MnAu$_6$Ag$_2$(100) surface (#12), 8.6 Å thick layer by r2SCAN+rVV10 -> vacuum work function 4.71 eV
ZnGa$_2$Po$_4$ (#121) by PET-MAD-S 1.6 (machine-learned potential) -> mean atomic volume 32.9 Å^3/atom
Mg4NbSbAs6 (Cm) by sX-LDA -> calculated E$_g$ 0.28 eV
TiMoSe$_4$ (#12) by rev-vdW-DF2 (remark: doubtful: it includes the strain energy of another functional's geometry) -> ΔE$_f$ -0.77 eV per atom
K2LiAlP2 (Ibam) by WC -> ΔE$_f$ -0.71 eV per atom
Ga$_4$Al$_4$N$_5$As$_3$ (#8), neutral Ga vacancy (VGa) (next to 2 N), 32-atom supercell, elemental reference states by mBEEF (remark: doubtful: it includes the strain energy of another functional's geometry) -> energy of formation 0.76 eV
Mg7In2 (P-31m), (11-20) surface, 11.0 Å film by PBEsol+D3(BJ) -> calculated E$_g$ 0.00 eV
CaMn$_2$Bi$_2$(010) surface (#11), 6.1 Å thick layer by hybrid DFT (HSE06) (remark: not the ground state) -> calculated E$_g$ 0.00 eV
stannite Ag$_2$CdSnS$_4$, Bi substitutional on S (BiS), site fraction 1/16 by DFT (LDA) -> calculated HOMO-LUMO energy gap ΔE$_{HL}$ 0.000 eV
NbTi$_2$C$_3$(10$\bar{1}$0) surface (#164), 5.3 Å thick layer by DFT-PBEsol -> surface energy 3.98 J/m2
Ca2RhNi3Sb4 (C222), Pd substituting for Ni (4-fold site), 1 in 9 by hybrid DFT (HSE06) -> substitution energy -0.94 eV
Au$_2$GaSn$_2$ (#36) by PET-OMat-S (machine-learned potential) (remark: without LO-TO splitting) -> maximum zone-center phonon frequency (no LO-TO splitting) 177 1/cm
FeCu$_3$O$_6$ (#65), F substitutional on O (FO) (4-fold site), site fraction 1/18 by r2SCAN+rVV10 (remark: not the ground state; doubtful: the cell isn't fully relaxed) -> substitution energy -2.27 eV
CaLa$_3$Te$_4$ (#194) by DFT (r2SCAN) -> lattice parameter a 4.526 Å, lattice constant c 30.73 Å
Ag$_2$SnTe$_3$(110) surface (#36), 13.5 Å thick layer by DFT-PBEsol -> surface energy 0.26 J/m2
Ti$_2$TaNbO$_8$(001) surface (#71), 10.1 Å thick layer by hybrid DFT (HSE06) (remark: doubtful: it includes the strain energy of another functional's geometry) -> surface energy 0.55 J/m2